Simulation summary

formula; symmetry; system; theory; remark; result
gas-phase protolysis Pt(CH3O)(CH3)2Cp + CH3OH → Pt(CH3O)2(CH3)Cp + CH4; -; -; transition-state theory with Eckart tunneling on PW6B95-D3(BJ)//ωB97X-D3(BJ); "the same calculation in ωB97M-V missed its lab check on rates; part of the path wasn't followed, so the barrier may be higher"; "log10 of the rate constant in cm³ molecule⁻¹ s⁻¹ (100 °C, high-pressure limit) -37.5; log10 of the rate constant in cm³ molecule⁻¹ s⁻¹ (200 °C, high-pressure limit) -32.7; log10 of the rate constant in cm³ molecule⁻¹ s⁻¹ (300 °C, high-pressure limit) -29.5; log10 of the rate constant in cm³ molecule⁻¹ s⁻¹ (400 °C, high-pressure limit) -27.3"
amorphous Ga-Zn oxide (Ga:Zn = 5:1); -; "O atom (bonded to 3 Ga; 3.63 Å from the defect) at interstitial H (charge +1; as a hydroxyl; nearest metals Ga at 2.3 Å, Ga at 2.4 Å, Ga at 2.7 Å, Ga at 2.9 Å and Ga at 3.1 Å)"; DFT (r2SCAN); "such values missed their lab check; a learned potential made the glass"; "quadrupole coupling C_Q of ¹⁷O 4.67 MHz; field-gradient asymmetry η 0.70"
amorphous In-Ga-Zn oxide (In:Ga:Zn = 2:1:3); -; "In atom (bonded to 6 O; 3.91 Å from the defect) at an O vacancy holding two H (charge +2; as one H on metal and a hydroxyl; the missing O was bonded to 2 In and 2 Zn; nearest metals In at 2.1 Å, In at 2.2 Å, Zn at 2.6 Å, Zn at 3.1 Å and Zn at 3.2 Å)"; HSE06 on r²SCAN geometries; "such values missed their lab check, which had only other elements; a learned potential made the glass"; quadrupole coupling C_Q of ¹¹⁵In -224 MHz
YF3(010); -; reaction Y(Me2amd)2* + F* + H(Me2amd)(g) → Y(Me2amd)3* + HF(g) (Me2amd = N,N'-dimethylacetamidinate) at a top Y atom (originally bonded to 8 F), 1.66 nm² cell; rev-vdW-DF2//r²SCAN+rVV10; "not checked against measurements; a state may be metastable"; reaction energy of the ligand's uptake 2.24 eV
monoclinic HfO2; -; In_Hf-N_O pair, charge +1, spin 1/2, on the O site with 3 Hf at a mean 2.08 Å, about C1 symmetry, nucleus: N with 1 O at 1.39 Å and 2 Hf at 2.14 to 2.25 Å, part of the defect and with the most spin; DD-PBE0 on HSE06 geometries; -; "isotropic ¹⁴N hyperfine coupling a 31.6 MHz; axial ¹⁴N hyperfine coupling b (A∥ = a + 2b) 40.2 MHz; quadrupole coupling eQVzz/h of ¹⁴N -7.12 MHz; net spin on the atom (in its Voronoi cell) 0.778 electrons"
Si(100)-(2×1), with one H on each dimer atom; -; reaction Si-H* + AlMe3 → Si-Me* + AlHMe2 (ligand's swap with surface hydrogen), 1.18 nm² cell; r²SCAN+rVV10; not checked against measurements; "adsorption energy before reaction (negative if bound) -0.50 eV; reaction energy (from the separated reactants to the separated products) 0.07 eV; reaction energy (from the separated reactants to the separated products, at the best site found) 0.01 eV; reaction energy (from the separated reactants to the adsorbed products, before desorption) -0.49 eV; desorption energy of the gaseous product 0.56 eV"
rutile GeO2; P4_2/mnm; W_Ge, charge +1, spin 1/2, about D2h symmetry, nucleus: O with 3 Ge at 1.85 to 1.92 Å, 4.51 Å from the atom with the most spin, mean of 4 alike; hybrid DFT (HSE06); -; "isotropic ¹⁷O hyperfine coupling a -1.37 MHz; axial ¹⁷O hyperfine coupling b (A∥ = a + 2b) -0.51 MHz; quadrupole coupling eQVzz/h of ¹⁷O 7.89 MHz; field-gradient asymmetry η 0.12; net spin on the atom (in its Voronoi cell) 0.002 electrons; net p spin on the atom (in its PAW sphere) 0.002 electrons"
the reaction AlH2(EtCp)* → AlH2* + (EtCp)* on Al/Ru-terminated RuAl(110); -; -; r²SCAN+rVV10//rev-vdW-DF2; "the same calculation in rev-vdW-DF2 missed its lab check; an adsorbate's ring lies on the surface, and has nearly left its metal; close to its periodic image, so may depend on the cell's size; the barrier may be too low, as DFT didn't follow the whole path; the slab's lower magnetic state isn't used"; activation barrier from the adsorbed reactant 1.16 eV
anatase TiO2 (I41/amd) doped with Ta on 3.12% of the Ti sites (9.1×10²⁰ cm⁻³); -; periodic array of neutral dopants, at the undoped r2SCAN lattice, no spin-orbit coupling; TASK on r²SCAN geometries; not checked against measurements; dopant scattering potential for electrons (rms matrix element times cell volume, between states 0.66 Å⁻¹ apart and 0.12 eV from the band edge) 6 eV Å³
bare, unpassivated (-111) surface of the monoclinic polymorph of ZrO2; -; "Cl atom (in Cl3Ge; bonded to Ge) of reacted GeCl4 (split into Cl3Ge (on O and Zr) and Cl (on Zr)), coverage 0.75 per nm²"; r²SCAN on r²SCAN+rVV10 geometries; other products may be lower; "Bader charge of Cl (ground state) -0.47 e; Bader charge of Cl (with the core hole, counting its charge) 0.17 e; adsorbate's gain of Bader electrons with the core hole (which overstates the charge transfer) 0.23"
the reaction CH3CH* → CH2CH* + H* on Al/Cu-terminated θ-CuAl2(101); -; -; optB88-vdW//rev-vdW-DF2; not checked against measurements; reaction energy (each species adsorbed separately) 0.05 eV
AlAs (F-43m) with C on 1.56% of the Al sites (3.4×10²⁰ cm⁻³); -; periodic array of neutral dopants, at the undoped r2SCAN lattice, no spin-orbit coupling; LAK on r²SCAN geometries; not checked against measurements; "band velocity relative to the undoped band's (corrected for the array's band folding, conduction band, at the level that one electron per dopant would reach) 0.82; spectral weight kept by the unfolded band (conduction band, at the level that one electron per dopant would reach) 76 %; share of the band on C (conduction band, at the level that one electron per dopant would reach) 9.2 %; share of the band on the replaced atom before doping (conduction band, at the level that one electron per dopant would reach) 0.9 %"
AlH(CH3)2* → AlH(CH3)* + CH3* on the (111) face of Al3Sc, Al/Sc-terminated, with 8.6 Br nm⁻² preadsorbed; -; 1.16 nm² cell; RPBE//rev-vdW-DF2; "no saddle, and the path may rise further; the reactant is unbound in this method, so this means little"; energy of the proposed path's top above the adsorbed reactant 1.51 eV
In-Ga-Zn oxide (amorphous, 3:1:1 metal atomic ratio); -; "O atom (neighbours Zn at 2.05 Å (which has 4 O), Zn at 2.08 Å (4 O), In at 2.10 Å (5 O), In at 2.16 Å (4 O); 2.46 Å from the defect) at an O vacancy (charge +2; the missing O was bonded to 3 In and 1 Zn; nearest metals In at 2.5 Å, In at 2.6 Å, Zn at 2.7 Å, In at 2.9 Å and In at 3.4 Å), 1 eV broadening, energy scale calibrated to ZnO's measured peak"; LAK with a full core hole on r²SCAN geometries; "not checked against measurements; a learned potential made the glass"; "peak cross-section of the O K-edge absorption (1st of 3 peaks) 1.15 Mb; peak cross-section of the O K-edge absorption (2nd of 3 peaks) 0.75 Mb; peak cross-section of the O K-edge absorption (3rd of 3 peaks) 0.56 Mb"
gaseous V(O)Et3; -; name: triethyloxovanadium; binary-encounter-Bethe (BEB) theory on Hartree-Fock orbitals with an ωB97M-V threshold; not checked against measurements; "total electron-impact ionization cross section at 10 eV 0.143 Å²; total electron-impact ionization cross section at 12 eV 0.743 Å²; total electron-impact ionization cross section at 15 eV 2.25 Å²; total electron-impact ionization cross section at 20 eV 6.75 Å²; total electron-impact ionization cross section at 30 eV 13.6 Å²; total electron-impact ionization cross section at 50 eV 19.6 Å²"
unmodified ZrN (100) surface; -; ordered monolayer of the phosphonic acid C12H27O3P (R-PO(OH)2 → RPO3H* + ½ H2, R = dodecyl), 4.77 molecules per nm², 1 per cell; rev-vdW-DF2; "this kind of calculation missed its lab check; such tilts were far too large"; tilt of the tails from the surface normal 28 degrees
gas-phase electron-impact loss of the hmds ligand as a rearranged cation from AsCl2(hmds), leaving neutral AsCl2 with 2 e⁻ in the final state; -; hmds: bis(trimethylsilyl)amido; r²SCAN-D4//ωB97X-D3(BJ); not checked against measurements; thermochemical threshold energy at 0 K 8.72 eV
ordered Hf0.5Zr0.5O2; Pc; Mg_Hf-H_i pair, net spin 1 μB at charge -2 and 0 μB at charge -3; DD-r²SCAN; "one charge is never the lowest (negative U); a lower electronic state was found; the pair isn't bound at some charges; one vibration describes it poorly; the carrier changes its orbital on the way; from an extrapolated curve; such barriers missed their lab check, and real ones can be far lower"; classical capture barrier from the configuration-coordinate curves (electron capture at charge -2) 0.15 eV
TaC; Fm-3m; S trapped at a vacancy of C, S next to 6 Ta and 12 C; DFT (r2SCAN); rough, from a coarse k-mesh; relaxation volume 10.2 Å³
β-Ga2O3; -; W_Ga, octahedral Ga site, charge +2, 1 unpaired electron; DFT (PBEsol); -; "distance from W to O (the 5th to 6th nearest O) 2.07 Å; stretching force constant between W and O (the 5th to 6th nearest O) 5.6 eV/Å²"
SiO2/4H-SiC stack with (0001) and (000-1) interfaces; -; "Si atom (bonded to 3 O at 1.64 to 1.66 Å and 1 Si at 2.49 Å; 1.3 Å from the defect's centre; 4.6 Å into the amorphous SiO2 from the interface at the C face (000-1) of 4H-SiC) at an O vacancy (charge 0; 4.3 Å into the amorphous SiO2 from the interface at the C face (000-1) of 4H-SiC) in a stack"; PBEsol ΔSCF on HSE06 geometries; "atoms' shifts narrowly missed their lab check; one small model of the interface; the frozen core made Si's shifts 12% too large in test molecules"; "core-level Si 2p binding-energy shift (relative to the same atom without the defect) -0.67 eV; initial-state part of the Si 2p shift (relative to the same atom without the defect) -0.11 eV; final-state (screening) part of the Si 2p shift (relative to the same atom without the defect) -0.56 eV"
antipolar orthorhombic (Pbca) Hf0.5Zr0.5O2 with Sr on 6.25% of the cation sites and Nb on 12.5% of the cation sites; -; stress-free, one quasi-random Hf13Zr13Nb4Sr2O64 cell; DFT (PBEsol); not checked against measurements; "shortest edge of the pseudocubic cell 5.020 Å; middle edge of the pseudocubic cell 5.077 Å; longest edge of the pseudocubic cell 5.248 Å"
gas-phase reaction of WCl6 with (CH3)3CNH2 to form W((CH3)3CNH)Cl5 by proton transfer and HCl elimination; -; -; PBE0-D3(BJ)//ωB97X-D3(BJ); the same calculation in ωB97M-V missed its lab check on transition metals' reaction enthalpies; reaction enthalpy at 298 K -9.1 kJ/mol
In-Ga-Zn oxide (amorphous, 1:3:6 metal atomic ratio); -; "O atom (of a hydroxyl; neighbours Zn at 1.96 Å (which has 4 O), In at 2.03 Å (4 O); H at 0.993 Å; 0.99 Å from the defect) at interstitial H (charge +1; as a hydroxyl; nearest metals Zn at 2.5 Å, Ga at 2.7 Å, In at 2.8 Å, Zn at 3.0 Å and Zn at 3.1 Å), 1 eV broadening, energy scale calibrated to ZnO's measured peak"; r²SCAN with half a core hole; "not checked against measurements; a learned potential made the glass"; "peak cross-section of the O K-edge absorption (1st of 4 peaks) 0.63 Mb; peak cross-section of the O K-edge absorption (2nd of 4 peaks) 0.94 Mb; peak cross-section of the O K-edge absorption (3rd of 4 peaks) 1.54 Mb; peak cross-section of the O K-edge absorption (4th of 4 peaks) 0.66 Mb"